Crystal, Symmetry, Functional, States at the Fermi level [per eV per atom]
hexagonal Ce2PdSi3, "P6/mmm, No. 191", r2SCAN, 0.66